Calculated properties

formula  space group  system  functional  remark  result
pristine W(110)  -  surface W atom (bonded to 10 W, and to Cl and Hf of the adsorbate; level with the adsorbate-free surface's top heavy atom) beside reacted HfCp2Cl2 (split into C10H9ClHf (on W), H (on W) and Cl (on W)), adsorbed at a surface density of 0.88 × 10¹⁴ per cm²  PBEsol ΔSCF on r2SCAN+rVV10 geometries  its lab check passed, but had no case like this; other products may be lower  binding energy of the W 4f7/2 photoemission line (zero at the Fermi level, calibrated using one measured line) 31.24 eV; W 4f7/2 binding energy shift relative to the substrate peak -0.15 eV
vanadium nitride  #187  substitutional Al on the N site  PBEsol on r2SCAN geometries  not checked against measurements; a structure wasn't relaxed in its final electronic state  dissolution energy of Al with bulk Al and N2 as reference states 9.67 eV
a free-standing (101) film of 8 cation layers cut from polar orthorhombic (Pca21) ZrO2  -  polar axis c, with 1 × (O replaced by NH) on each face per 37 Å² cell  r2SCAN on r2SCAN+rVV10 geometries  not checked against measurements  relative energy of the parent bulk polymorph, referenced to bulk monoclinic P21/c 50.0 meV per cation
InGaZnO4  P2/m  Mn on Ga's site, with its cations ordered, net spin 4 μB at charge 0 and 5 μB at charge -1  DD-r2SCAN  such values missed their lab check  vertical photoionisation energy for electron release from charge state -1 2.34 eV; vertical emission energy for radiative capture of a hole by the defect in charge state -1 1.74 eV
silicon  #227  ordered alloy formed by replacing 1 out of every 16 Si atoms with As, Si15As (F-43m), uncharged cell, pure shear stress on (111) along [11-2], other stresses zero  PBEsol  -  true shear stress τ at γ = 21% 5.35 GPa; true shear stress τ at γ = 24.5% 5.72 GPa; true shear stress τ at γ = 28% 5.85 GPa; true shear stress τ at γ = 31.5% 5.97 GPa; true shear stress τ at γ = 35% 5.91 GPa; true shear stress τ at γ = 38.5% 5.60 GPa
amorphous SiO2 with 4.1 OH per nm²  -  reaction O-H* + Ru(C6H6)(chd) → O-Ru(C6H6)(chd·H)* (Ru(C6H6)(chd) = (benzene)(1,3-cyclohexadiene)ruthenium) at a full inhibitor layer of acetic acid (bound by AcOH + OH* → C2H3O2* + H2O; 3.4 per nm²), 1.45 nm² cell, gas at 10 Pa  transition-state theory on r2SCAN+rVV10  not checked against measurements; a spectator ligand has slipped on or left its metal; one patch of a glass that a learned potential made; the slab has a lower form; with estimated vibrations  k_B T² d ln k/dT for the reaction from the adsorbed state at 250 °C 2.56 eV; log10(ν / s⁻¹) of the reaction out of the adsorbed state at 250 °C 12.5; log10 of the rate constant from the adsorbed state in s⁻¹ at 250 °C -12.1; log10 of the rate constant of the reverse reaction in s⁻¹ at 250 °C 1.9; log10 of the gross forward rate per site in s⁻¹ at 250 °C, not corrected for the reverse reaction -19.8
the reaction TiCl4* + AlH2* → AlH2Cl* + TiCl3* on Al-terminated γ-TiAl(110)  -  -  rev-vdW-DF2  -  stretched Ti-Cl bond length in the TS geometry (bond breaking) 3.50 Å; forming Cl-Al bond distance at the TS 2.30 Å; modulus of the imaginary harmonic frequency of the transition structure on a rigid slab 51 cm⁻¹; net Bader charge of the adsorbate at the transition state -2.14 e; zero-point vibrational energy correction to the forward reaction barrier -0.01 eV
Ni_i (intralayer) in free-standing monolayer 2H-MoS2  -  -  HSE06  the same atoms are lower as another defect; not checked against measurements  binding energy of the free neutral atom to the sheet (positive if bound) -3.59 eV